DFT results

Crystal  Symmetry  System  Functional  Result
tetragonal InZn$_2$AgS$_4$  I$\bar{4}$2m, #121  (1 0 1) surface plane  DFT (r2SCAN)  surface energy γ 0.5 J/m²
warwickite-type MgFeO$_4$B  -  -  r²SCAN+U, with HSE06's ε∞  wavenumber of the highest vibrational mode at the Brillouin zone center with TO–LO splitting 1469 cm⁻¹; dielectric factor 1/ε∞ − 1/ε0 in the Fröhlich coupling 0.1901
tetragonal GaCd$_2$CuTe$_4$  I$\bar{4}$2m, #121  -  r²SCAN+rVV10  κ$_{lat}$ along the a axis at 300 K from the phonon Boltzmann equation in r2SCAN 4.53 W/m-K; κ$_L$ along b at 300 K (r2SCAN, phonon BTE) 4.53 W/m-K; κ$_L$,c(300 K) from DFT (r2SCAN) + phonon BTE 3.80 W/m-K; cutoff MFP giving half of the total lattice thermal conductivity at 300 K by the BTE with the r2SCAN meta-GGA 94.3 nm; Tr(κ$_L$)/3 of the isotopically pure material at 300 K (BTE, r2SCAN functional) 4.34 W/m-K; proportion of heat-carrying phonon scattering due to four-phonon interactions in an r2SCAN BTE calculation at 300 K 19.0 %
ScSe2  C2/m  -  hybrid DFT (HSE06)  theoretical band gap E$_g$ 0.9 eV
Gd3FeO6  Cmc21  -  DFT (r2SCAN)  enthalpy of formation -3.3 eV per atom
tetragonal Sc$_3$Si$_2$  P4/mbm, #127  -  r²SCAN+rVV10  enthalpy of formation -0.8 eV per atom
monoclinic Pt$_6$B  C2/c, #15  (0 0 1) surface plane  DFT (r2SCAN)  surface energy γ 1.6 J/m²
orthorhombic BN  Fmm2, #42  (0 1 0) surface plane  r²SCAN+rVV10  ionization energy 5.9 eV
monoclinic ordered CdSnAs$_{1.5}$P$_{0.5}$  C2, #5  -  Boltzmann equation in r²SCAN+rVV10  ratio of coherence conductivity κ$_c$ to total lattice thermal conductivity κ$_L$ at 300 K (BTE with the r2SCAN functional) 0.79 %; anisotropy factor κ$_{lat}$(max)/κ$_{lat}$(min) at T = 300 K from the BTE with the r2SCAN meta-GGA 1.09; worst-direction phonon thermal conductivity k$_{ph}$ at 300 K (Boltzmann transport, r2SCAN) 7.91 W/m-K; mean phonon Γ/ω at 300 K (r2SCAN BTE) 1.27 %; lattice thermal conductivity (κ$_{xx}$ + κ$_{yy}$ + κ$_{zz}$)/3 at 300 K (r2SCAN, BTE) 8.31 W/m-K
monoclinic Rh$_3$Sr$_4$C$_5$  C2/m, #12  -  DFT (PBEsol)  volumetric mass density 5.37 g/cm3; signed distance to the hull of all other phases (positive above) 15 meV/atom; total density of states (TDOS) at E$_F$ 0.28 per eV per atom
YAG (Y3Al5O12)  Ia-3d  (110) surface  DFT (r2SCAN)  surface energy γ 2.3 J/m²
rhombohedral Ti$_2$MnZnO$_6$  R3, #146  -  DFT (r2SCAN)  incompressibility 183 GPa